Calculations on perovskite CuSeO₃ (Pnma, No. 62) with r2SCAN+rVV10 yield a ΔE_f of -0.83 eV/atom. In experiments on CuSeO3 (orthorhombic, Pbca), the formation enthalpy is -431.5 kJ/mol, or -0.8944 eV/atom (298 K).
Calculations on VTcCl₆ (P31c, No. 159) with r2SCAN+rVV10 yield a volume per atom of 21.7 A^3/atom.